the Li-Pt-Al-Sn compound Li$_2$Pt$_2$Al$_3$Sn in #160 was studied in r2SCAN, where its upper band edge of the filled d manifold equals -2.84 eV.

CuGe (copper germanide) in #194 was studied in r2SCAN+rVV10, where its upper band edge of the filled d manifold equals -2.77 eV.